cubic Mo4GaS8 (F-43m) was studied in hybrid DFT (HSE06), where its spin moment of Mo equals 0.19 μB.
red bronze KMo3O9 (C2/m) was studied in BEEF-vdW, where its spin moment of Mo equals 0.00 μB.
tugarinovite (MoO2) was studied in BLYP, where its spin moment of Mo equals 0.00 μB.
Within rVV10, hexagonal Mo5Ge3 (P63/mcm) is found to have a spin moment of Mo of 0.00 μB.
tetragonal Mo2N was studied in revPBE+D3, where its spin moment of Mo equals 0.00 μB.
δ-MoN (P63mc) was studied in r2SCAN+D3, where its spin moment of Mo equals 0.00 μB.
monoclinic MoF5 (C2/m) was studied in r2SCAN+D4, where its spin moment of Mo equals 0.47 μB.
MoOCl2 (C2/m) was studied in PBE+U, where its spin moment of Mo equals 1.16 μB.
Within PBE+D3, monoclinic Mo2S3 (P21/m) is found to have a spin moment of Mo of 0.00 μB.
Within r2SCANh, orthorhombic MoI2 (Cmce) is found to have a spin moment of Mo of 0.00 μB.